{"compound": "RbGeCl3", "space_group": "P21/m", "system": "electrons", "method": "HSE06+SOC", "Seebeck coefficient at 300 K (doping 1e+18 per cm³) [μV/K]": -605, "Seebeck coefficient at 300 K (doping 1e+19 per cm³) [μV/K]": -408, "Seebeck coefficient at 300 K (doping 1e+20 per cm³) [μV/K]": -220, "Seebeck coefficient at 300 K (doping 1e+21 per cm³) [μV/K]": -99}
{"compound": "PS2ScSe2", "space_group": "P-1", "system": "positive charge carriers (holes)", "method": "r2SCAN+SOC", "Seebeck coefficient at 300 K (doping 1e+18 per cm³) [μV/K]": 655, "Seebeck coefficient at 300 K (doping 1e+19 per cm³) [μV/K]": 457, "Seebeck coefficient at 300 K (doping 1e+20 per cm³) [μV/K]": 261, "Seebeck coefficient at 300 K (doping 1e+21 per cm³) [μV/K]": 90}
{"compound": "Br2NbSe2", "space_group": "C2/m", "system": "positive charge carriers (holes)", "method": "HSE06+SOC", "Seebeck coefficient at 300 K (doping 1e+18 per cm³) [μV/K]": 629, "Seebeck coefficient at 300 K (doping 1e+19 per cm³) [μV/K]": 432, "Seebeck coefficient at 300 K (doping 1e+20 per cm³) [μV/K]": 238, "Seebeck coefficient at 300 K (doping 1e+21 per cm³) [μV/K]": 86}
{"compound": "CaNPSr2", "space_group": "P4/mmm", "system": "positive charge carriers (holes)", "method": "r2SCAN+SOC", "remark": "The undoped crystal's own electrons and holes change the coefficient by 10 μV/K or more up to 10¹⁹ per cm³ at 900 K, and the second set's often at heavier doping and lower temperature too. Those values hang on the gap, and on giving electrons and holes the same relaxation time. r2SCAN usually makes a gap too narrow. HSE06 gives these bands a gap of 1.06 eV", "Seebeck coefficient at 300 K (doping 1e+18 per cm³) [μV/K]": 449, "Seebeck coefficient at 300 K (doping 1e+19 per cm³) [μV/K]": 256, "Seebeck coefficient at 300 K (doping 1e+20 per cm³) [μV/K]": 99, "Seebeck coefficient at 300 K (doping 1e+21 per cm³) [μV/K]": 37}
{"compound": "O4Rb4Sn", "space_group": "P-1", "system": "positive charge carriers (holes)", "method": "HSE06+SOC", "remark": "The holes are so heavy that they may hop rather than move in bands, which the calculation assumes", "Seebeck coefficient at 300 K (doping 1e+18 per cm³) [μV/K]": 688, "Seebeck coefficient at 300 K (doping 1e+19 per cm³) [μV/K]": 490, "Seebeck coefficient at 300 K (doping 1e+20 per cm³) [μV/K]": 296, "Seebeck coefficient at 300 K (doping 1e+21 per cm³) [μV/K]": 117}
{"compound": "beryllium sulfide (BeS)", "space_group": "P6_3mc", "system": "n-type carriers", "method": "r2SCAN+SOC", "Seebeck coefficient at 300 K (doping 1e+18 per cm³) [μV/K]": -500, "Seebeck coefficient at 300 K (doping 1e+19 per cm³) [μV/K]": -305, "Seebeck coefficient at 300 K (doping 1e+20 per cm³) [μV/K]": -127, "Seebeck coefficient at 300 K (doping 1e+21 per cm³) [μV/K]": -23}
{"compound": "Cu2GeSTe3Zn", "space_group": "Cm", "system": "n-type carriers", "method": "HSE06+SOC", "Seebeck coefficient at 300 K (doping 1e+18 per cm³) [μV/K]": -309, "Seebeck coefficient at 300 K (doping 1e+19 per cm³) [μV/K]": -134, "Seebeck coefficient at 300 K (doping 1e+20 per cm³) [μV/K]": -59}
{"compound": "strontium germanate (SrGeO3)", "space_group": "P-1", "system": "n-type carriers", "method": "DFT-HSE06", "Seebeck coefficient at 300 K (doping 1e+18 per cm³) [μV/K]": -382, "Seebeck coefficient at 300 K (doping 1e+19 per cm³) [μV/K]": -194, "Seebeck coefficient at 300 K (doping 1e+20 per cm³) [μV/K]": -59}
{"compound": "bismuth sulfate (Bi2(SO4)3)", "space_group": "R-3", "system": "n-type carriers", "method": "HSE06+SOC", "Seebeck coefficient at 300 K (doping 1e+18 per cm³) [μV/K]": -656, "Seebeck coefficient at 300 K (doping 1e+19 per cm³) [μV/K]": -458, "Seebeck coefficient at 300 K (doping 1e+20 per cm³) [μV/K]": -260, "Seebeck coefficient at 300 K (doping 1e+21 per cm³) [μV/K]": -64}
{"compound": "CaCl2·2H2O", "space_group": "Pbcn", "system": "n-type carriers", "method": "r2SCAN+SOC", "Seebeck coefficient at 300 K (doping 1e+18 per cm³) [μV/K]": -396, "Seebeck coefficient at 300 K (doping 1e+19 per cm³) [μV/K]": -206, "Seebeck coefficient at 300 K (doping 1e+20 per cm³) [μV/K]": -64}
{"compound": "ordered AlSb0.75As0.25", "space_group": "P-43m", "system": "n-type carriers", "method": "r2SCAN+SOC", "Seebeck coefficient at 300 K (doping 1e+18 per cm³) [μV/K]": -286, "Seebeck coefficient at 300 K (doping 1e+19 per cm³) [μV/K]": -121, "Seebeck coefficient at 300 K (doping 1e+20 per cm³) [μV/K]": -70}
{"compound": "calcite-type aluminum orthoborate", "system": "positive charge carriers (holes)", "method": "HSE06+SOC", "Seebeck coefficient at 300 K (doping 1e+18 per cm³) [μV/K]": 654, "Seebeck coefficient at 300 K (doping 1e+19 per cm³) [μV/K]": 456, "Seebeck coefficient at 300 K (doping 1e+20 per cm³) [μV/K]": 262, "Seebeck coefficient at 300 K (doping 1e+21 per cm³) [μV/K]": 100}